First-principles data

Calculations on the (010) surface of Cd3SSeTe (Cc) (3.8 Å film) with PBEsol yield a computed smallest direct gap of 1.828 eV.